## wurtzite AlN alloyed with Zn and V at 25% and 12.5% of the cation sites, respectively, 0 GPa, one Al30Zn12V6N48 quasirandom supercell, spatially uniform +P to −P switching through P6_3/mmc
r²SCAN+rVV10 results
mean displacement of the anion sublattice relative to the cation sublattice: 1.205 Å
path-averaged Z* per anion: -2.99 e

## O vacancy plus added NH near the interface between amorphous HfO2 and the amorphous In2O3 beneath it, within non-crystalline HfO2, 5.4 Å from interface no. 1
HISS results
remark: one site in one model; a metastable level in HSE06; the passivant doesn't stay bonded at the defect; includes a wider rearrangement of the stack; the same calculation in HSE06 missed its lab check
E(+4/+3) − EV, with EV of amorphous In2O3: 1.83 eV

## ferroelectric LiTaO3, fluorine at the oxygen position (FO)
hybrid DFT (HSE06) results
distance between F and its nearest neighbor Li in the +1 charge state: 2.08 Å
off-centre displacement of the F atom at charge +1: 0.08 Å
distance between F and its nearest neighbor Li in the 0 charge state: 2.03 Å
off-centre displacement of the F atom at charge 0: 0.10 Å

## isolated neutral He–Kr atom pair, lowest unrestricted SCF solution located
scalar-relativistic r²SCAN results
net unpaired electron count at an internuclear distance of 0.4 Å: 0.00
net unpaired electron count at an internuclear distance of 0.45 Å: 0.00
net unpaired electron count at an internuclear distance of 0.5 Å: 0.00
net unpaired electron count at an internuclear distance of 0.6 Å: 0.00
net unpaired electron count at an internuclear distance of 0.7 Å: 0.00
net unpaired electron count at an internuclear distance of 0.8 Å: 0.00

## EtOH adsorbed on bare β-Si3N4(0001), undissociated, 0.67 molecules/nm²
RPA@PBEsol//r²SCAN+rVV10 results
remark: not checked against measurements; the surface is metastable, as it has a lower form; at best metastable, as a reacted form is lower in r2SCAN+rVV10
E_ads (negative for stable adsorption): -0.28 eV

## bare W(110), Mo(CO)6 adsorbed on a full inhibitor layer of N,N-dimethylaniline (bound by PhNMe2 → C8H10N* + ½ H2; 2.0 per nm²), less one molecule per cell,, 1.48 nm² cell, gas at 10 Pa
transition-state theory on optB88-vdW//r²SCAN+rVV10 results
remark: not checked against measurements; the adsorbed molecule has taken so much charge that it has all but reacted; with estimated vibrations
log10 of the fractional coverage of physisorbed or chemisorbed intact molecules in equilibrium with the gas at 250 °C, not counting reactions: 0.0

## Si-I, iron–gallium complex (Fe_i–Ga_Si), charge 0, spin 3/2, about C3v symmetry, nucleus: Si with 3 Si at 2.35 to 2.39 Å, 1 Ga at 2.44 Å and 1 Fe at 2.69 Å, 2.69 Å from the atom with the most spin, mean of 3 alike
r²SCAN on HSE06 geometries results
remark: the isotropic part lacks core polarization
Si-29 contact hyperfine constant: -10.7 MHz
²⁹Si dipolar hyperfine coupling T (A∥ = a_iso + 2T): -1.50 MHz

## amorphous InGaZnO4, O atom (bonded to 1 In, 1 Ga and 1 Zn; 3.19 Å from the defect) at interstitial H (charge -1; as H on metal; nearest metals Zn at 1.7 Å, Zn at 1.7 Å, Zn at 2.6 Å, Zn at 2.8 Å and Zn at 3.3 Å)
DFT (r2SCAN) results
remark: such values missed their lab check; a learned potential made the glass; usually not the lowest form at this charge; includes a lasting rearrangement of the glass
C_Q(¹⁷O): 4.50 MHz
asymmetry parameter of the nuclear quadrupole interaction: 0.29

## GaCl adsorbed on the hydroxylated (0001) surface of α-Al2O3, with 15.3 bridging OH groups per nm², undissociated, 0.73 molecules/nm²
r²SCAN+rVV10 results
remark: partly dissociated, with a bond stretched by over 18%
min. d(Ga–O), adsorbate Ga to surface O: 2.17 Å
shortest H-bond distance r(H···Cl), surface O-H donor: 2.02 Å
largest Ga-Cl bond length change upon adsorption: 0.430 Å

## bare Ru(0001), HfI4 adsorbed on a full inhibitor layer of 3-hexyne (bound by hexyne → C6H9* + ½ H2; 3.2 per nm²), less one molecule per cell,, 1.57 nm² cell
r²SCAN+rVV10 results
remark: it binds more strongly between the inhibitors
shortest distance from the molecule's I to an inhibitor's H: 3.19 Å
Δz of the precursor's Hf from the undisturbed layer's top heavy atom, positive above it: 3.0 Å
Q_Bader(adsorbate): 0.03 e

## bare Mo(110), reaction MoO2Cl2 → MoO2Cl* + Cl* at a full inhibitor layer of chlorotrimethylsilane (bound by SiMe3Cl → SiC3H9* + Cl*; 2.0 per nm²), less one molecule per cell,, 1.54 nm² cell, gas at 10 Pa
transition-state theory on optB88-vdW//r²SCAN+rVV10 results
remark: not checked against measurements; an upper limit; with estimated vibrations
log10 of the net rate per site in s⁻¹ at 250 °C, ignoring competing reactions: 4.2
log10 of the net rate per site in s⁻¹ at 400 °C, ignoring competing reactions: 4.2
log10 of the net rate per site in s⁻¹ at 550 °C, ignoring competing reactions: 4.1

## an isolated pair of neutral Si and Cu atoms, lowest electronic state found, head-on collision, by centre-of-mass energy
scalar-relativistic PBE0 results
remark: not checked against measurements
r_min(E = 1 eV): 1.639 Å
r_min(E = 3 eV): 1.544 Å
r_min(E = 10 eV): 1.351 Å
r_min(E = 30 eV): 1.123 Å
r_min(E = 100 eV): 0.880 Å
r_min(E = 300 eV): 0.680 Å

## gas-phase reaction Ti(CF3)(NMe2)3 → Ti(NMe2)3 + CF3
CCSD(T)//PBE0-D3(BJ) results
bond strength as the dissociation enthalpy at T = 298 K: 320.0 kJ/mol

## Ir growth on Ir(111) by thermal ALD, half-cycle A: IrCl(CO)3, half-cycle B: CH3OH, doses: 10 Pa for 2 s then 100 Pa for 10 s, with 5 s purges
a mean-field microkinetic model on r²SCAN+rVV10//rev-vdW-DF2 (worse than guessing on published processes) results
remark: this model missed its lab check; the model has no sink for the precursor's carbon, so any that stays limits growth; unlimited, CVD-like growth from an endless supply of gas, with solid C favoured
net growth per cycle of iridium at a deposition temperature of 400 °C: 85 atoms/nm²

## SiO2/Si(001) (model 4), Si atom (bonded to 3 Si at 2.39 to 2.44 Å; 0.0 Å from the defect's centre; 0.5 Å into the Si from the interface) at a Si dangling bond (backed by three Si, a model of the Pb1 centre) (charge -1; 0.5 Å into the Si from the interface) in a stack
PBEsol ΔSCF on HSE06 geometries results
remark: atoms' shifts narrowly missed their lab check; one small model of the interface; the frozen core made Si's shifts 12% too large in test molecules
Si 2p core-level shift (CLS) referenced to the same atom in the defect-free cell: -1.34 eV
initial-state part of the defect-induced Si 2p BE shift (same atom, with vs. without the defect): -1.07 eV
screening part of the defect-induced Si 2p core-level shift (same atom, with vs. without the defect): -0.27 eV

## amorphous In-Ga-Zn oxide (In:Ga:Zn = 2:1:3), O atom (bonded to 1 In and 3 Zn; 2.83 Å from the defect) at an O vacancy (charge 0; the missing O was bonded to 2 In and 1 Zn; nearest metals Zn at 1.7 Å, In at 1.9 Å, In at 2.1 Å, In at 3.3 Å and Zn at 3.5 Å)
DFT (r2SCAN) results
remark: not checked against measurements; a learned potential made the glass; it may ionize in a larger cell; with the core hole its sign may differ
O 1s BE shift (initial state only) vs. mean O BE of the defect-free film: 0.64 eV
initial-state contribution to the O 1s binding energy shift, referenced to the same atom with no defect present: 0.07 eV

## acetylacetone (enol) adsorbed on hydroxylated bixbyite Y2O3(111), with 3.1 bridging OH per nm², undissociated, 0.52 molecules/nm²
HSE06-D3//r²SCAN+rVV10 results
remark: not checked against measurements; at best metastable, as a reacted form is lower in r2SCAN+rVV10
E_ads (negative for stable adsorption): -1.72 eV

## wurtzite Ga0.75Sc0.25N alloyed with B at 4.17% of the cation sites, 0 GPa, Ga34Sc12B2N48 quasirandom supercell, single configuration
DFT (PBEsol) results
remark: not checked against measurements
piezoelectrically stiffened longitudinal sound velocity along the c axis: 7.19 km/s

## the aqueous equilibrium [Cu(H2O)6]²⁺ + CH4N2O ⇌ [Cu(CH4N2O)(H2O)5]²⁺ + H2O, ligand, in any protonation state: urea
PBE0-D3(BJ)/SMD//B3LYP-D4 with 12 explicit outer waters results
remark: the same calculation in ωB97M-V/SMD missed its lab check; the method's mean absolute error on like measurements is 2.2 log units
log10 of the stability constant at 25 °C: 0.8

## baddeleyite (ZrO2), calcium at the zirconium position (CaZr)
hybrid DFT (HSE06) results
remark: the host's gap may be too narrow
transition level (0/2-) above Ev: 1.28 eV
transition level (0/2-) below Ec: 3.98 eV

## amorphous In-Ga mixed oxide with a molar In-to-Ga ratio of 1:2, O atom (bonded to 3 Ga; 3.52 Å from the defect) at interstitial H (charge +1; as a hydroxyl; nearest metals Ga at 2.4 Å, Ga at 2.4 Å, Ga at 2.7 Å, Ga at 2.8 Å and Ga at 3.0 Å)
DFT (r2SCAN) results
remark: such values missed their lab check; a learned potential made the glass; includes a lasting rearrangement of the glass
C_Q(¹⁷O): 6.05 MHz
asymmetry parameter of the nuclear quadrupole interaction: 0.29

## Cu(acac)2 adsorbed on Al-terminated θ-CuAl2(001), acac: acetylacetonate
rev-vdW-DF2 results
remark: this method missed its lab check on binding energies; a bond is so stretched that an adsorbate may be little more than its pieces
ΔG_ads (harmonic approximation, 200 °C, 10 Pa): -2.92 eV
ΔG_ads (harmonic approximation, 300 °C, 10 Pa): -2.60 eV
ΔG_ads (harmonic approximation, 400 °C, 10 Pa): -2.29 eV

## reactant complex of the gas-phase reaction Si(CH3)3(N(CH3)2) + HOSiH2OSiH2OH → Si(CH3)3(OSiH2OSiH2OH) + HN(CH3)2, singlet; second reactant: a molecular model of a pair of neighbouring silanols; surface modeled: silica
PBE0-D3(BJ)//ωB97X-D3(BJ) results
remark: not checked against measurements
H_rel (298 K, separated reactants as zero): -52.8 kJ/mol

## removal of one chlorine atom from an isolated SiCl(OSiH3) molecule to leave Si(OSiH3)
r²SCAN-D4//ωB97X-D3(BJ) results
remark: not checked against measurements
BDE at 0 K: 4.64 eV